tetragonal ZrPd2Au (space group I4/mmm, tetragonal) was studied in r2SCAN, where its interband ε2 (0.5 eV) equals 0.88, its interband ε2 (0.75 eV) equals 4.0, its interband ε2 (1 eV) equals 8.0, its interband ε2 (1.25 eV) equals 11, its interband ε2 (1.5 eV) equals 15 and its interband ε2 (2 eV) equals 26.
Within r2SCAN, CsPdHg3 (space group Pm-3m) is found to have an interband ε2 (3 eV) of 3.4 and an interband ε2 (5 eV) of 4.1.
Within r2SCAN+rVV10, orthorhombic LaMg2Bi3 (space group Pmc2_1, orthorhombic) is found to have an interband ε2 (0.5 eV) of 6.2, an interband ε2 (0.75 eV) of 16, an interband ε2 (1 eV) of 41, an interband ε2 (1.25 eV) of 29, an interband ε2 (1.5 eV) of 24 and an interband ε2 (2 eV) of 19.
hexagonal Sr2NiAgAs2 (space group P-6m2, hexagonal) was studied in r2SCAN, where its interband ε2 (3 eV) equals 9.1 and its interband ε2 (5 eV) equals 6.4.
Within r2SCAN, cubic VFe2Ru (space group F-43m, cubic) is found to have an interband ε2 (3 eV) of 36 and an interband ε2 (5 eV) of 8.9.
TiPt2Zn (space group Pmmn) was studied in r2SCAN, where its interband ε2 (0.5 eV) equals 30, its interband ε2 (0.75 eV) equals 24, its interband ε2 (1 eV) equals 28, its interband ε2 (1.25 eV) equals 36, its interband ε2 (1.5 eV) equals 31 and its interband ε2 (2 eV) equals 25.
tetragonal YCoBC (space group P4/nmm, tetragonal) was studied in r2SCAN, where its interband ε2 (0.5 eV) equals 33, its interband ε2 (0.75 eV) equals 25, its interband ε2 (1 eV) equals 30, its interband ε2 (1.25 eV) equals 27, its interband ε2 (1.5 eV) equals 21 and its interband ε2 (2 eV) equals 14.
Zr6C5 (space group C2/c) was studied in r2SCAN, where its interband ε2 (3 eV) equals 11 and its interband ε2 (5 eV) equals 9.5.